HCl adsorbed on AlN(10-10), with one NH2 on each top Al and one H on each top N, coverage 1.08 per nm², reacted: split into Cl (unbound) and H (on N), 1 Cl-H bond opened | ωB97M-V//r²SCAN+rVV10 (remark: not checked against measurements; other products may be lower) | reactive adsorption energy from the gas (negative if exothermic): -1.43 eV
CH<sub>3</sub>CH<sub>2</sub>CH<sub>2</sub>(ads) on Mo<sub>3</sub>Si(110) with Si termination | rev-vdW-DF2 (remark: this method missed its lab check) | ΔE<sub>f</sub> [CH<sub>4</sub>(g)/H<sub>2</sub>(g) reference]: 1.26 eV
the gas-phase reaction SiI3N(C(CH3)(NCH3))(CH3) → CH3NC(CH3)NCH2 + SiHI3 | transition-state theory on ωB97M-V//PBE0-D3(BJ) with Lindemann falloff (remark: this method missed its lab check on main-group rates) | log10(k/s⁻¹) at 300 °C and 100 Pa N<sub>2</sub>: -9.6
3-atom Au cluster on CH<sub>3</sub>-terminated Si(111), with one CH<sub>3</sub> per top-layer Si atom, unreacted with the surface | PBEsol (remark: the same calculation in r2SCAN+rVV10 missed its lab check; may include a change of the surface itself) | energy of the heaped or upright form less the flat-lying form: -0.02 eV
CO adlayer on the Ru(0001) surface, surface cell area 1.02 nm² | rev-vdW-DF2 (remark: the surface itself rearranges; at best metastable in rev-vdW-DF2; a forced packing, past saturation) | work function at a coverage of 19.6 per nm²: 7.12 eV | average Bader charge per adsorbate at a coverage of 19.6 nm⁻²: -0.20 e
aqueous oxidation of the Si-Si bond of SiF-Si at a corner of a ten-atom cage cut from silicon and capped with H, as on a (111) face (a cluster model of silicon) by peracetic acid, multistep oxidation in 1 M etchant with 3 extra explicit solvent waters | PBE0-D3(BJ)/SMD//B3LYP-D4 (remark: this method missed its lab check) | ΔG(separated reactants → reactant complex) at 25 °C: 22.5 kJ/mol | Gibbs free energy of the intermediate (adduct) relative to the separated reactants at 25 °C: 70.5 kJ/mol | Gibbs free energy of TS2 (Si–O formation, Si–Si and O–O cleavage, H transfer) relative to the separated reactants at 25 °C: 74.7 kJ/mol | Gibbs free energy of the product complex relative to the separated reactants at 25 °C: -453.8 kJ/mol
Rh (Fm-3m), free-standing 1.1 nm thick (111) film, 5 atomic layers, with 8 H atoms/nm² adsorbed in an ordered layer on the top face, 300 K, current along [10-1] | RPBE on rescaled r²SCAN geometries (remark: not checked against measurements; functionals differ widely on its moments) | ballistic conductance per unit width G/W: 23.6 G₀/nm | ballistic Landauer conductance per cross-sectional area G/A: 1.64 ×10¹⁵ S/m² | per-area ballistic conductance ratio (G/A)/(G/A)_bulk: 0.727 | σ/σ<sub>bulk</sub> (same constant τ): 0.538 | ballistic conductance ratio G/G<sub>clean</sub> (same crystallographic direction): 0.902
the aqueous cleavage of the Ge-Si bond of Ge(OSiH3)(SiH3)2-SiH3 (a cluster model of SiGe under its native oxide) by OH⁻, 3 further explicit waters, etchant at 1 mol/L, associative path | LC-ωPBE-D3(BJ)/SMD//B3LYP-D4 (remark: this method missed its lab check; the change with temperature is unreliable; rough, as its top isn't a saddle; ωB97M-V's barriers for Ge and SiGe are far above those from measured etch rates) | log10(k<sub>Eyring</sub>/s⁻¹) per bond at 80 °C with 1 mol/L etchant: -5.5
α-cristobalite SiO<sub>2</sub>(101) with a single-silanol density of 4.9 nm⁻², band of the Si-O stretch of OH bonded to Si (mixed with the motion of the slab's own bonds; one mode per cell) at the reacting site after the step O-H* + Hf(OMe)4 → O-Hf(OMe)3* + MeOH, cell area 1.6 nm² | rev-vdW-DF2 (remark: not checked against measurements; the product may have lower forms) | IR band intensity per simulation cell (electric field along the surface normal): 40 km/mol
monoclinic Ga<sub>2</sub>O<sub>3</sub>, Ga-vacancy-assisted migration of Ga-site Sc, path: the lowest for long-range travel along one line, charge -3 | r²SCAN (remark: depends on the cell's size; a rival form or path lies close; not checked against measurements) | migration volume (positive if pressure raises the barrier): 4.0 Å³ | dE_m/dε for in-plane biaxial strain, (001) plane (ε > 0 in tension): 71 meV/% | strain derivative of the migration barrier for uniaxial stress along [100] (tensile strain positive): 87 meV/%
transfer of N(CH<sub>3</sub>)<sub>2</sub> from adsorbed Al(N(CH<sub>3</sub>)<sub>2</sub>)F to the Al-terminated RuAl(100) surface leaving adsorbed AlF | RPBE//rev-vdW-DF2 | intrinsic activation energy of the surface step, from the adsorbed reactant: 1.00 eV
self-trapped hole center in the peroxide configuration (q = +2) in amorphous In-Ga-Zn oxide (2:1:1 cation ratio), charge +2, as a peroxide ion, with O bonded to Ga at 1.92 Å, In at 2.34 Å, and O bonded to Ga at 1.89 Å, Zn at 2.06 Å | r²SCAN (remark: a learned potential made the glass; the holes would rather be in the valence band) | O–O bond distance: 1.502 Å | highest harmonic wavenumber of the defect with the host atoms frozen: 820 1/cm | mean Bader charge on those oxygen atoms: -0.72 e
free-standing (10-11) film of 3 cation layers cut from hexagonal (P-3m1) La2O3, pristine surface, indexed using lattice parameters 3.9, 3.9 and 6.1 Å | r²SCAN on r²SCAN+rVV10 geometries (remark: not checked against measurements; the film left that phase as it relaxed, and what it became depends on the search) | surface excess energy per unit area relative to the parent crystal, averaged over both sides: 1.174 J/m2 | energy relative to the bulk hexagonal (P-3m1) phase: 668.1 meV per cation | absolute value of the vacuum-level discontinuity across the film: 0.79 eV
gaseous Te(SiH3)Cl, name: chloro(silyl)tellurium | ωB97M-V//ωB97X-D3(BJ) | weight of Te-centered 5p orbitals in the relaxed anion's excess-electron orbital: 67 % | weight of Cl-centered 3p orbitals in the relaxed anion's excess-electron orbital: 27 % | root-mean-square radius of the excess electron's orbital at the optimized anion geometry: 2.1 Å
low-density a-InGaZnO<sub>4</sub> model with ρ = 5.53 g·cm⁻³, Ga atom (bonded to 4 O; 3.89 Å from the defect) at an O vacancy holding one H (charge -1; as H on metal; the missing O was bonded to 1 In, 1 Ga and 1 Zn; nearest metals Zn at 1.8 Å, In at 2.4 Å, Ga at 2.8 Å, In at 2.9 Å and Zn at 3.0 Å) | HSE06 on r²SCAN geometries (remark: such values missed their lab check; a learned potential made the glass; metals trap two of the electrons, and in HSE06 such forms are almost never as stable as charge +1; includes a lasting rearrangement of the glass) | ⁷¹Ga C_Q: -16.7 MHz
CNH<sub>2</sub>(ads) on Al<sub>3</sub>Ta(110) with Al termination | RPBE//rev-vdW-DF2 (remark: the same calculation in rev-vdW-DF2 missed its lab check) | formation energy referenced to gas-phase CH<sub>4</sub>, NH<sub>3</sub> and H<sub>2</sub>: 2.75 eV
w-AlN with 16.7% Y on the cation sublattice, ordered as complete columns parallel to c, no applied stress or strain, modeled with an Al<sub>40</sub>Y<sub>8</sub>N<sub>48</sub> cell | PBEsol | c-axis longitudinal speed of sound under open-circuit conditions: 9.35 km/s
CH3C(CH2)CH3 adsorbed on Al-terminated θ-CuAl2(001) | rev-vdW-DF2 | shortest C-Al distance (adsorbate C, surface Al): 2.02 Å | longest intra-adsorbate C-C bond length: 1.55 Å
[Co(H<sub>2</sub>PO<sub>4</sub>)(H<sub>2</sub>O)<sub>5</sub>]+ in water, octahedral, quartet, ligand bound by 1 phosphoryl O, protonated at phosphoryl O ×2; ligand, in any protonation state: phosphate | ωB97M-V/SMD//B3LYP-D4 with 12 explicit outer waters | total outer-water charge (IAO): 0.41 e
an isolated pair of neutral N and Lu atoms, lowest electronic state found, spin-unrestricted | scalar-relativistic LDA (remark: unlike r2SCAN's) | net number of unpaired spins at a separation of 0.2 Å: 2 | net number of unpaired spins at a separation of 0.25 Å: 2 | net number of unpaired spins at a separation of 0.3 Å: 2 | net number of unpaired spins at a separation of 0.35 Å: 2 | net number of unpaired spins at a separation of 0.4 Å: 2 | net number of unpaired spins at a separation of 0.45 Å: 2
slab model of the tetragonal HfO<sub>2</sub> (101) surface (P42/nmc, free-standing, 3 cation layers), orientation given for a 3.6 × 3.6 × 5.2 Å bulk cell, top and bottom each with 4 × (O exchanged for 2 F) per 45 Å² | r²SCAN+rVV10 (remark: not checked against measurements; it may have no barrier to the lower form; only metastable) | mean metal–ligand bond distance ⟨d⟩ in metal layer 1 numbered from the surface and averaged over the two faces: 2.077 Å | mean metal–ligand bond distance ⟨d⟩ in metal layer 2 numbered from the surface and averaged over the two faces: 2.168 Å
amorphous oxide of In and Ga in the atomic ratio 2:1, In atom (bonded to 6 O; 3.64 Å from the defect) at an O vacancy holding one H (charge -1; as H on metal; the missing O was bonded to 3 In and 1 Ga; nearest metals In at 1.7 Å, Ga at 2.2 Å, In at 2.2 Å, Ga at 2.5 Å and Ga at 3.5 Å) | r²SCAN (remark: not checked against measurements; a learned potential made the glass; metals trap two of the electrons, and in HSE06 such forms are almost never as stable as charge +1; without the cell's charged background, about 0.2 eV higher per unit of positive charge; with the core hole its sign may differ) | initial-state In 1s core-level binding energy shift relative to the In average in the defect-free film: -0.23 eV | initial-state ΔBE(In 1s) vs. the same atom without the defect: 0.14 eV
gas-phase reaction Ti(NiPr2)(OMe)3 → Ti(OMe)3 + NiPr2 | a collision-limit estimate on ωB97M(2)//PBE0-D3(BJ) (remark: not checked against measurements) | log10 of an upper bound on the high-pressure rate constant in s⁻¹ at 200 °C: -11.1 | log10 of an upper bound on the high-pressure rate constant in s⁻¹ at 300 °C: -5.3 | log10 of an upper bound on the high-pressure rate constant in s⁻¹ at 400 °C: -1.3
wurtzite GaN (P6<sub>3</sub>mc, No. 186), Ge substitutional on Ga paired with a Ga vacancy defect, charge 0, spin 1, about C1 symmetry, nucleus: Ga with 4 N at 1.92 to 1.95 Å, 1.92 Å from the atom with the most spin, the higher in isotropic coupling's size of 2 such | HSE06 (remark: the isotropic part lacks core polarization) | principal value of A(⁶⁹Ga) closest to zero: -50.8 MHz | gallium-69 hyperfine parameter along the principal axis of second-strongest coupling: -51.9 MHz | largest-magnitude principal value of the ⁶⁹Ga hyperfine tensor: -53.1 MHz
amorphous 2:1:3 indium-gallium-zinc oxide, O atom (bonded to 1 In and 3 Zn at 1.95 to 2.19 Å), undefected host, quenched structure no. 2 | r²SCAN with semicore states (remark: such values missed their lab check; a learned potential made the glass) | C_Q (e²qQ/h) of ¹⁷O: -1.18 MHz
gaseous HfCl(NMe2)⁻, doublet, anion of: chloro(dimethylamido)hafnium | ωB97X-D3(BJ) | E<sub>ZPE</sub>: 2.211 eV
amorphous In-Ga oxide (In:Ga = 1:5), O atom (neighbours Ga at 1.83 Å (which has 4 O), Ga at 1.90 Å (4 O), Ga at 2.05 Å (4 O); 2.29 Å from the defect) at an O vacancy holding one H (charge -1; as H on metal; the missing O was bonded to 3 Ga; nearest metals Ga at 1.8 Å, Ga at 1.9 Å, Ga at 2.2 Å, Ga at 3.3 Å and Ga at 3.9 Å) | LAK on r²SCAN geometries (remark: such values missed their lab check; a learned potential made the glass; metals trap two of the electrons, and in HSE06 such forms are almost never as stable as charge +1) | C_Q (e²qQ/h) of ¹⁷O: 5.00 MHz | quadrupolar asymmetry: 0.79
N segregated at the Σ3 (111)[1-10] symmetric tilt grain boundary in fcc Cu, one impurity atom per 0.66 nm² | RPBE (remark: only its sign in r2SCAN was checked against measurements) | Rice-Wang strengthening energy per solute atom (positive = strengthening, negative = embrittling), solute in its most stable site on either fracture surface: -0.63 eV
gaseous CF3CH2I⁺, doublet, cation of: 1,1,1-trifluoro-2-iodoethane | ωB97X-D3(BJ) | shortest C–F bond distance: 1.324 Å | maximum bond length d<sub>max</sub>(C–F): 1.335 Å | interatomic distance d(C-C): 1.530 Å | R_C–H: 1.093 Å | R_C–I: 2.113 Å
wurtzite Al0.75Sc0.25N with Ti on 12.5% of the cation sites and compensating vacancies on 4.17% of the cation sites, stress-free, one quasi-random Al28Sc12Ti6N48 cell, single domain | LDA (remark: not checked against measurements) | stiffness coefficient C11: 296 GPa | stiffness coefficient C12: 176 GPa | stiffness coefficient C13: 147 GPa | stiffness coefficient C33: 108 GPa | stiffness coefficient C44: 124 GPa
[Al(H<sub>2</sub>O)<sub>6</sub>]^3+ + C<sub>4</sub>H<sub>4</sub>O<sub>4</sub>^2- = [Al(C<sub>4</sub>H<sub>4</sub>O<sub>4</sub>)(H<sub>2</sub>O)<sub>5</sub>]^+ + H<sub>2</sub>O (aqueous), ligand, in any protonation state: succinate | ωB97M-V/SMD//B3LYP-D4 with 12 explicit outer waters plus a DLPNO-CCSD(T) correction found without them (remark: the same calculation in ωB97M-V/SMD missed its lab check; the method's mean absolute error on like measurements is 2.3 log units) | common logarithm of the equilibrium binding constant at 25 °C: 5.6
amorphous 1:3:2 indium-gallium-zinc oxide, O atom (bonded to 1 Ga and 2 Zn; 2.71 Å from the defect) at interstitial H (charge +1; as a hydroxyl; nearest metals Zn at 2.2 Å, Zn at 2.4 Å, Ga at 2.4 Å, Zn at 2.5 Å and Zn at 2.5 Å) | HSE06 on r²SCAN geometries (remark: such values missed their lab check; a learned potential made the glass) | C_Q (e²qQ/h) of ¹⁷O: 4.33 MHz